Simulation summary

compound & symmetry & functional & heat of formation [eV per atom] \\
\hline
CsTcH8 & C2/m & DFT-r2SCAN & -0.12 \\
cubic SrRuO$_3$ & - & DFT-r2SCAN & -2.02 \\